a-InGaZnO₄ cooled at a rate of 270 × 10¹² K/s, O atom (neighbours Zn at 1.98 Å (which has 4 O), Zn at 2.11 Å (3 O), In at 2.13 Å (6 O), In at 2.16 Å (5 O); 2.82 Å from the defect) at an O vacancy (charge 0; the missing O was bonded to 2 In and 1 Zn; nearest metals Zn at 1.7 Å, In at 1.8 Å, In at 2.3 Å, Ga at 3.2 Å and Ga at 3.2 Å); LAK ΔSCF on r²SCAN geometries (remark: not checked against measurements; a learned potential made the glass); O 1s core-level binding energy shift relative to the O average in the defect-free film: -0.62 eV
amorphous SiO₂ with 4.1 OH groups/nm², O atom (in a molecule with no bond to the surface; bonded to C and Si) of intact adsorbed Si(nPr)(OMe)3, coverage 0.69 per nm²; r²SCAN ΔSCF on r²SCAN+rVV10 geometries (remark: not checked against measurements; one small patch, and a learned potential made the glass; the surface is metastable, as it has a lower form); core-level O 1s binding-energy shift (relative to O bonded to C and Si in gaseous Si(nPr)(OMe)3): 0.12 eV; initial-state part of the O 1s shift (relative to O bonded to C and Si in gaseous Si(nPr)(OMe)3): 0.73 eV; final-state (screening) part of the O 1s shift (relative to O bonded to C and Si in gaseous Si(nPr)(OMe)3): -0.61 eV
amorphous phase of In-Ga-Zn-O with 4:1:1 cation stoichiometry, O atom (neighbours Zn at 1.89 Å (which has 4 O), Zn at 1.96 Å (5 O), In at 1.98 Å (5 O); 2.5 Å from the defect) at an O vacancy holding one H (charge -1; as H on metal; the missing O was bonded to 4 In; nearest metals Ga at 1.7 Å, In at 1.7 Å, In at 1.8 Å, In at 3.2 Å and Zn at 3.6 Å); r²SCAN ΔSCF (remark: not checked against measurements; a learned potential made the glass; it may ionize in a larger cell; metals trap two of the electrons, and in HSE06 such forms are almost never as stable as charge +1; without the cell's charged background, about 0.2 eV higher per unit of positive charge); O 1s core-level binding energy shift relative to the O average in the defect-free film: -0.70 eV
amorphous In-Ga-O with In:Ga = 1:1, hydroxyl's O at interstitial H (charge -1; with two electrons trapped on metals); HSE06 ΔSCF on r²SCAN geometries (remark: a learned potential made the glass; without the cell's charged background, about 0.2 eV higher per unit of positive charge; some sites may ionize in a larger cell; some sites aren't minima in HSE06; most sites include a lasting rearrangement of the glass; most sites are probably less stable than at charge +1); average O 1s chemical shift from the mean oxygen binding energy in the defect-free film (16 sites): 0.92 eV; O 1s binding energy minus its mean over O atoms in the defect-free film, lowest of 16 sites: 0.26 eV; O 1s chemical shift with respect to the average O 1s binding energy in the defect-free film, highest of 16 sites: 2.24 eV; O 1s XPS binding energy shift from the oxygen average of the defect-free film, mean of the 3 sites coordinated to 2 In and 1 Ga: 0.99 eV; mean O 1s binding energy of the 4 sites bound to 3 In minus that of all O atoms in the defect-free film: 0.92 eV; O 1s XPS binding energy shift from the oxygen average of the defect-free film, mean of the 3 sites coordinated to 1 In and 1 Ga: 0.91 eV
glassy In₂O₃, O atom (neighbours In at 2.07 Å (which has 5 O), In at 2.08 Å (6 O), In at 2.10 Å (5 O); 2.94 Å from the defect) at an O vacancy (charge +2; the missing O was bonded to 3 In; nearest metals In at 2.4 Å, In at 2.6 Å, In at 2.8 Å, In at 3.8 Å and In at 3.9 Å); r²SCAN ΔSCF (remark: not checked against measurements; a learned potential made the glass; without the cell's charged background, about 0.2 eV higher per unit of positive charge); O 1s core-level binding energy shift relative to the O average in the defect-free film: 0.04 eV